Computed values

clean amorphous HfO₂, reaction Ru(dmbd)(CO)3 → RuC9H10O3* (in which its C bonds to the surface's O; Ru(dmbd)(CO)3 = tricarbonyl(2,3-dimethylbutadiene)ruthenium), 10 Pa gas pressure, 1.19 nm² cell by transition-state theory on optB88-vdW//r2SCAN+rVV10 (remark: r2SCAN+rVV10 missed its lab check on sticking probabilities; one patch of a glass that a learned potential made; the product can fall back, so it assumes a further step that takes 1 s) => log10 of the net rate per site in s⁻¹ at 150 °C, for this reaction in the absence of competing ones -1.4, log10 of the net rate per site in s⁻¹ at 250 °C, for this reaction in the absence of competing ones -4.3, log10 of the net rate per site in s⁻¹ at 350 °C, for this reaction in the absence of competing ones -6.4, log10 of the net rate per site in s⁻¹ at 450 °C, for this reaction in the absence of competing ones -7.8